Simulation summary

monoclinic Tl6AsSbO6 in Cm, no. 8, at 2 GPa by HSE06@PBE → theoretical band gap 1.91 eV